Calculated properties

C$_{16}$H$_8$Se$_3$ in P2$_1$2$_1$2$_1$, No. 19 (on the lattice of C16H8S3) was studied in PBE0-1/3, where its computed electronic band gap equals 4.43 eV.

Within HSE03, AlGaIn5N7 in #160 is found to have a computed electronic band gap of 1.45 eV.

Within r²SCAN+rVV10, SnVMoS6 in P3m1 (at 1 GPa) is found to have a computed electronic band gap of 0.00 eV.

Pb$_4$Fe in P4/mcc, No. 124 was studied in HSE06, where its computed electronic band gap equals 0.00 eV.

Within HISS, GaSc$_3$Ba$_2$O$_8$ in P3, No. 143 (on the lattice of Ba2Al3GaO8) is found to have a computed electronic band gap of 5.54 eV.

Na3CrH6 in C2/m was studied in B3LYP, where its computed electronic band gap equals 4.72 eV.

Al$_4$Ga$_2$InSc$_3$N$_{10}$ in C2, No. 5 was studied in DD-RSH-CAM, where its computed electronic band gap equals 4.20 eV.

CuAg$_2$PS$_4$ in Aem2, No. 39 was studied in DD-RSH-CAM, where its computed electronic band gap equals 2.65 eV.